Simulation summary

When the AlGaInAs$_3$(010) surface (Cm) (8.3 Å thick layer) is calculated with PET-OMAD-S+D3(BJ) (machine-learned potential), the surface formation energy is 0.9 J/m^2.